hydroxylated monoclinic (-111) HfO2 with surface densities of 2.3 × 10¹⁴ cm⁻² terminal OH, 2.3 × 10¹⁴ cm⁻² bridging OH and 2.3 × 10¹⁴ cm⁻² H2O, surface Hf atom (bonded to 7 O, and to F of the adsorbate; 2.4 Å below the adsorbate-free surface's top heavy atom) beside reacted F2 (split into 2 × F (on Hf)), adsorbed at an areal density of 0.76/nm² by r²SCAN on r²SCAN+rVV10 geometries (remark: other products may be lower) => ground-state q_Bader(Hf) 2.67 e, Hf Bader charge (core-hole state, incl. hole charge) 2.81 e
a-In–Ga–Zn–O with cation ratio In:Ga:Zn = 2:1:3, O atom (bonded to 2 Ga and 1 Zn; 2.61 Å from the defect) at an O vacancy holding one H (charge -1; as H on metal; the missing O was bonded to 2 In and 2 Zn; nearest metals In at 1.4 Å, In at 2.3 Å, Zn at 2.4 Å, Zn at 3.1 Å and Zn at 3.1 Å) by LAK on r²SCAN geometries (remark: such values missed their lab check; a learned potential made the glass; it may ionize in a larger cell; metals trap two of the electrons, and in HSE06 such forms are almost never as stable as charge +1) => ¹⁷O C_Q 5.47 MHz
amorphous SiO2 with 4.1 OH groups/nm², C atom (in C7H20NSi, which has no bond to the surface; bonded to 3 H and Si; one of 3 alike) of reacted SiMe3(NEt2) (turned into C7H20NSi (with H from the slab, with no bond to the surface)), adsorbed at an areal density of 0.69/nm² by HSE06 ΔSCF on r²SCAN+rVV10 geometries (remark: not checked against measurements; one small patch, and a learned potential made the glass; the surface is metastable, as it has a lower form; other products may be lower) => core-level C 1s binding-energy shift (relative to C bonded to 3 H and Si in gaseous SiMe3(NEt2)) 0.49 eV
theta-Al2O3, N_O-N_O, charge +1, spin 1/2, on the O site with 3 Al at a mean 1.79 Å and the O site with 3 Al at a mean 1.79 Å, about C2h symmetry, nucleus: O with 4 Al at 1.76 to 2.00 Å, 2.61 Å from the atom with the most spin, mean of 4 alike by DD-PBE0 on HSE06 geometries (remark: this charge is never the stable one) => Fermi contact hyperfine coupling a_iso of ¹⁷O 2.36 MHz, anisotropic part b of the ¹⁷O hyperfine interaction (A∥ = a_iso + 2b) -0.62 MHz, oxygen-17 quadrupole coupling constant (QCC) 1.24 MHz, Voronoi spin population of the atom 0.002 electrons